Calculated properties

Calculations on CoNiSi4 (space group P4/mmm) with TPSS yield a density of states within about 0.4 eV of the Fermi energy of 0.188 states/eV per atom.
With r2SCAN meta-GGA, we obtain for a neutral Sc vacancy (site 3 of 3) in Sc$_{5}$N$_{4}$P (space group R$\bar{3}$m, no. 166) (30 atoms/cell) a density of states within about 0.4 eV of the Fermi energy of 0.100 states/eV per atom.
With rSCAN, we obtain for Si$_{2}$CGe (space group P3m1, no. 156) a density of states within about 0.4 eV of the Fermi energy of 0.189 states/eV per atom.
With DFT (PBEsol), we obtain for Ni$_{2}$BiAsP$_{2}$ (space group P2$_{1}$, no. 4) a density of states within about 0.4 eV of the Fermi energy of 0.360 states/eV per atom and an E$_{mix}$ (ref. NiAsP and NiBiP, both Pca21) of 39.90 meV atom⁻¹.
With DFT (PBE), we obtain for C replacing N (site 4 of 6) in Al$_{3}$B$_{4}$N$_{6}$P (space group Imm2, no. 44) (8.33% C substitution) a density of states within about 0.4 eV of the Fermi energy of 0.105 states/eV per atom.
With rev-vdW-DF2, we obtain for a neutral Nb vacancy in ScNbC$_{2}$ (space group R$\bar{3}$m, no. 166) (biaxially strained by -0.5% in the (0001) plane ({111} in cubic notation), cell of 28 atoms) a density of states within about 0.4 eV of the Fermi energy of 0.358 states/eV per atom.
Calculations on TiTaCN (space group R3m, no. 160) with r²SCAN+D3(BJ) yield a density of states within about 0.4 eV of the Fermi energy of 0.311 states/eV per atom.
Calculations on a neutral native Si interstitial in Si$_{3}$C (space group P$\bar{4}$m2, no. 115) (32 atoms/cell) with r2SCAN meta-GGA yield a density of states within about 0.4 eV of the Fermi energy of 0.093 states/eV per atom.
Calculations on Sc$_{2}$Nb$_{2}$BC (space group Cm, no. 8) with DFT (PBEsol) yield a density of states within about 0.4 eV of the Fermi energy of 0.650 states/eV per atom.
Calculations on a neutral Si-on-W antisite in W2MoSi6 (space group Fmmm) (27-atom cell) with LAK yield a density of states within about 0.4 eV of the Fermi energy of 0.193 states/eV per atom.
With WC, we obtain for TiW$_{2}$TaSi$_{4}$ (space group Pmm2, no. 25) a density of states within about 0.4 eV of the Fermi energy of 0.478 states/eV per atom.
With DFT-LDA, we obtain for FeCoPdNi (space group Pmmm, no. 47) a density of states within about 0.4 eV of the Fermi energy of 0.928 states/eV per atom, a spin polarisation near the Fermi level of -44.67 % and a largest atomic spin magnetic moment of 2.783 Bohr magnetons.
Calculations on alpha-AgF2 (space group Pbca) with PBE+D3 yield a density of states within about 0.4 eV of the Fermi energy of 0.542 states/eV per atom.
Calculations on a neutral Ru-on-Ni antisite defect in RuNiAl$_{2}$ (space group P4/mmm, no. 123) (32 atoms/cell) with DFT (PBE) yield a density of states within about 0.4 eV of the Fermi energy of 0.425 states/eV per atom.
Calculations on a neutral Hf vacancy in ordered Hf$_{0.5}$Zr$_{0.5}$C (space group Pmmn, no. 59) (32 atoms/cell) with DFT (PBE) yield a density of states within about 0.4 eV of the Fermi energy of 0.249 states/eV per atom.
Calculations on HfReSi (space group P$\bar{6}$2m, no. 189) with AM05 yield a density of states within about 0.4 eV of the Fermi energy of 0.292 states/eV per atom.
With DFT (PBEsol), we obtain for ordered Sn$_{0.9}$Si$_{0.1}$ (space group Cm, no. 8) a density of states within about 0.4 eV of the Fermi energy of 0.101 states/eV per atom.
With RPBE, we obtain for In substituting for Si (site 1 of 2) in TiNiSi2 (space group Pmm2) (1 in 16) a density of states within about 0.4 eV of the Fermi energy of 0.539 states/eV per atom.
With r2SCAN meta-GGA, we obtain for a neutral O interstitial in Hf3Zr2N5 (space group R-3m) (40-atom cell) a density of states within about 0.4 eV of the Fermi energy of 0.275 states/eV per atom.
With DFT (PBE), we obtain for MgSnAs2 (space group R3m) (remark: doubtful) a density of states within about 0.4 eV of the Fermi energy of 0.113 states/eV per atom.
With DFT (PBE), we obtain for Mn$_{3}$Co$_{3}$AsSbP (space group P$\bar{6}$, no. 174) a density of states within about 0.4 eV of the Fermi energy of 0.688 states/eV per atom, a spin polarisation near the Fermi level of -38.28 %, a largest atomic spin magnetic moment of 2.916 Bohr magnetons and an E$_{mix}$ (ref. Mn$_{3}$Co$_{3}$AsP$_{2}$ and Mn$_{3}$Co$_{3}$AsSb$_{2}$, both P$\bar{6}$2m) of -12.57 meV atom⁻¹.
Calculations on a neutral K vacancy in KFe$_{2}$As$_{2}$ (space group I4/mmm, no. 139) (25 atoms/cell) with DFT (PBEsol) yield a density of states within about 0.4 eV of the Fermi energy of 0.811 states/eV per atom, a spin polarisation near the Fermi level of -58.67 %, a total magnetization of the cell of 7.967 Bohr magnetons and a largest atomic spin magnetic moment of 1.188 Bohr magnetons.
With LAK, we obtain for Si substituting for P (next to 6 Nb) in Ta2Nb2AsP3 (space group Pmm2) (8.33% Si) a density of states within about 0.4 eV of the Fermi energy of 0.214 states/eV per atom.
Calculations on NbMoS$_{4}$ (space group P$\bar{6}$m2, no. 187) with PBE+D3(BJ) yield a density of states within about 0.4 eV of the Fermi energy of 0.361 states/eV per atom.